Simulation summary

ordered In$_{0.25}$Ga$_{0.5}$Al$_{0.25}$Sb (I-4)
functional: HSE06
conduction-band effective mass: 0.05 m₀

Ga$_3$In$_3$Sb$_2$AsP$_3$ (Cm)
functional: HSE06
conduction-band effective mass: 0.08 m₀

ordered PbMnS$_{1.5}$Te$_{0.5}$ (Pm)
functional: r2SCAN
remark: not the ground state; doubtful
conduction-band effective mass: 0.94 m₀

Na2Be2AsP (Imma)
functional: r²SCAN-L
conduction-band effective mass: 0.53 m₀

TaLaCa$_2$O$_6$ (R-3)
functional: r2SCAN
conduction-band effective mass: 0.79 m₀

InMgLiO$_3$ (Imm2)
functional: MVS
conduction-band effective mass: 0.35 m₀

Na2MgZnAs2 (P-4m2)
functional: HSE12s
conduction-band effective mass: 0.08 m₀

Ga$_5$In$_2$P$_7$ (R3m)
functional: HSEsol
conduction-band effective mass: 0.20 m₀

TiMg$_2$GeO$_6$ (C2/m)
functional: PBEsol
remark: doubtful
conduction-band effective mass: 1.19 m₀

PdSrH$_4$ (Immm)
functional: vdW-DF2
conduction-band effective mass: 0.53 m₀

ordered Ba$_{0.5}$Sr$_{0.5}$SnN$_2$ (I-4)
functional: rev-vdW-DF2
conduction-band effective mass: 0.25 m₀

ordered GaP$_{0.8}$As$_{0.2}$ (I-4m2)
functional: mTASK
conduction-band effective mass: 0.30 m₀